First-principles data

formula, space group, functional, result
Cl₂F₄GeTl₂, C2/m, r2SCAN+rVV10, average Bader volume per Tl atom 27.9 Å3; average Bader volume per Ge atom 6.3 Å3; average Bader volume per Cl atom 25.5 Å3; average Bader volume per F atom 14.5 Å3
intermetallic MgPd₂In₂, P-3m1, DFT-r2SCAN, average Bader volume per Mg atom 6.3 Å3; average Bader volume per Pd atom 23.6 Å3; average Bader volume per In atom 21.5 Å3
RbKUBr6, P-31c, r2SCAN+U, average Bader volume per Rb atom 30.6 Å3; average Bader volume per K atom 22.8 Å3; average Bader volume per U atom 20.2 Å3; average Bader volume per Br atom 45.0 Å3
Cs2ThCl4F2, C2/m, r2SCAN+rVV10, average Bader volume per Cs atom 37.0 Å3; average Bader volume per Th atom 19.6 Å3; average Bader volume per Cl atom 33.9 Å3; average Bader volume per F atom 19.0 Å3
intermetallic RhCu₂, P-3m1, DFT-r2SCAN, average Bader volume per Rh atom 14.5 Å3; average Bader volume per Cu atom 11.4 Å3
Cu₆F₁₁O, P1, DFT-r2SCAN, average Bader volume per Cu atom 8.9 Å3; average Bader volume per O atom 12.8 Å3; average Bader volume per F atom 12.3 Å3
intermetallic MgInAl, C2/m, DFT-r2SCAN, average Bader volume per Mg atom 7.4 Å3; average Bader volume per In atom 31.1 Å3; average Bader volume per Al atom 25.3 Å3
Sc8C3OS3, R-3m, DFT-r2SCAN, average Bader volume per Sc atom 11.1 Å3; average Bader volume per C atom 19.5 Å3; average Bader volume per O atom 14.2 Å3; average Bader volume per S atom 23.8 Å3
nickel cobalt oxide NiCo₂O₆, Cmce, r2SCAN+U+rVV10, average Bader volume per Ni atom 6.7 Å3; average Bader volume per Co atom 6.7 Å3; average Bader volume per O atom 11.6 Å3
PtSbTe, Pmn2₁, r2SCAN+rVV10, average Bader volume per Pt atom 22.6 Å3; average Bader volume per Sb atom 23.8 Å3; average Bader volume per Te atom 27.9 Å3
AsCl₆CsMg, P312, r2SCAN+rVV10, average Bader volume per Cs atom 38.6 Å3; average Bader volume per Mg atom 5.5 Å3; average Bader volume per As atom 13.9 Å3; average Bader volume per Cl atom 32.1 Å3
yttrium cobalt silicide Y₂Co₃Si₅, Ibam, DFT-r2SCAN, average Bader volume per Y atom 13.9 Å3; average Bader volume per Co atom 14.3 Å3; average Bader volume per Si atom 15.2 Å3
intermetallic Sc₃Ti₃In₂, Pm, DFT-r2SCAN, average Bader volume per Sc atom 13.4 Å3; average Bader volume per Ti atom 19.7 Å3; average Bader volume per In atom 34.0 Å3
Ga6Al7, C2/m, DFT-r2SCAN, average Bader volume per Ga atom 20.4 Å3; average Bader volume per Al atom 15.2 Å3
AlPo₃Sc, Ama2, r2SCAN+rVV10, average Bader volume per Sc atom 12.6 Å3; average Bader volume per Al atom 11.0 Å3; average Bader volume per Po atom 50.2 Å3
intermetallic Mg₄Rh₂Cu, R-3m, DFT-r2SCAN, average Bader volume per Mg atom 6.5 Å3; average Bader volume per Rh atom 36.2 Å3; average Bader volume per Cu atom 18.2 Å3
MoNi2Pd, Pmmm, DFT-r2SCAN, average Bader volume per Mo atom 13.3 Å3; average Bader volume per Ni atom 11.3 Å3; average Bader volume per Pd atom 15.1 Å3
scandium platinum silicide ScPtSi₂, Pnma, DFT-r2SCAN, average Bader volume per Sc atom 10.9 Å3; average Bader volume per Pt atom 24.4 Å3; average Bader volume per Si atom 16.3 Å3
C₅H₁₀Cl₃MoO₂, P-1, r2SCAN+rVV10, average Bader volume per Mo atom 11.4 Å3; average Bader volume per H atom 6.6 Å3; average Bader volume per C atom 8.9 Å3; average Bader volume per O atom 15.8 Å3; average Bader volume per Cl atom 30.4 Å3
intermetallic Rh₅Ga₃, Cmmm, DFT-r2SCAN, average Bader volume per Rh atom 15.4 Å3; average Bader volume per Ga atom 10.9 Å3
GeNi₆Se₂, I4mm, DFT-r2SCAN, average Bader volume per Ni atom 10.8 Å3; average Bader volume per Ge atom 12.5 Å3; average Bader volume per Se atom 20.1 Å3
intermetallic Y₂Pd₂Zn₁₅, R-3m, DFT-r2SCAN, average Bader volume per Y atom 16.2 Å3; average Bader volume per Pd atom 18.6 Å3; average Bader volume per Zn atom 15.0 Å3
CH₂ClI, Pna2₁, r2SCAN+rVV10, average Bader volume per C atom 10.0 Å3; average Bader volume per H atom 5.4 Å3; average Bader volume per I atom 47.2 Å3; average Bader volume per Cl atom 28.1 Å3
Y3Pd5Cu2, P4/mbm, DFT-r2SCAN, average Bader volume per Y atom 15.1 Å3; average Bader volume per Pd atom 21.7 Å3; average Bader volume per Cu atom 13.2 Å3
intermetallic Y₂AgGa₉, P4/mmm, DFT-r2SCAN, average Bader volume per Y atom 15.5 Å3; average Bader volume per Ag atom 18.2 Å3; average Bader volume per Ga atom 19.4 Å3
Cu₂Fe₃O₈Se₂Sr₄, I4/mmm, DFT-r2SCAN, average Bader volume per Sr atom 16.5 Å3; average Bader volume per Cu atom 13.1 Å3; average Bader volume per Fe atom 8.0 Å3; average Bader volume per O atom 13.0 Å3; average Bader volume per Se atom 27.3 Å3
barium silver silicide Ba₂AgSi, Amm2, DFT-r2SCAN, average Bader volume per Ba atom 33.3 Å3; average Bader volume per Ag atom 33.7 Å3; average Bader volume per Si atom 36.5 Å3
C₁₀H₁₀N₄O₆, Fdd2, r2SCAN+rVV10, average Bader volume per C atom 9.8 Å3; average Bader volume per H atom 4.5 Å3; average Bader volume per O atom 15.8 Å3; average Bader volume per N atom 9.4 Å3
intermetallic La₂In₅Sn, Pbam, DFT-r2SCAN, average Bader volume per La atom 23.7 Å3; average Bader volume per In atom 27.9 Å3; average Bader volume per Sn atom 30.9 Å3
barium tantalum sulfide BaTaS₃, Pnma, DFT-r2SCAN, average Bader volume per Ba atom 25.7 Å3; average Bader volume per Ta atom 12.4 Å3; average Bader volume per S atom 25.5 Å3
intermetallic In₂Ga₃Bi, C2/m, DFT-r2SCAN, average Bader volume per In atom 27.6 Å3; average Bader volume per Ga atom 21.2 Å3; average Bader volume per Bi atom 34.9 Å3
C2H8CuMoN2O4, P21/c, r2SCAN+rVV10, average Bader volume per N atom 11.8 Å3; average Bader volume per H atom 4.6 Å3; average Bader volume per Cu atom 9.7 Å3; average Bader volume per Mo atom 11.3 Å3; average Bader volume per C atom 7.5 Å3; average Bader volume per O atom 16.8 Å3